At the HSE06 hybrid DFT level, CaFeV(P2O7)2 [P1] (remark: without scattering by spins, k-mesh untested) shows a κ_L along a at 300 K (HSE06, BTE) of 4.06 W/m-K, a lattice thermal conductivity κ_b at 300 K from HSE06 BTE calculations of 3.70 W/m-K, a lattice thermal cond. κ_latt ∥ c (T = 300 K, HSE06, Boltzmann eq.) of 2.47 W/m-K, an isotropic average of κ_l at 300 K in the absence of isotopic disorder (HSE06 Boltzmann transport calculation) of 3.37 W/m-K and a maximum directional lattice thermal conductivity κ_lat at T = 300 K (BTE with HSE06 force constants) of 4.11 W/m-K.
According to DFT (PBEsol), Sc4PSe3 [Cmmm] has a formation energy of -1.71 eV atom⁻¹.
According to r2SCAN meta-GGA, PoO2 (polonium dioxide) [Fm-3m] has a high-frequency dielectric constant ε_∞ of 7.45, a minimum optical phonon frequency at q = 0 of 77 1/cm and a highest zone-centre phonon wavenumber with the longitudinal-optical (LO) correction of 519 1/cm.
At the HSE06 hybrid DFT level, BaY2ZnO5 [Pnma] shows a computed band gap of 4.75 eV.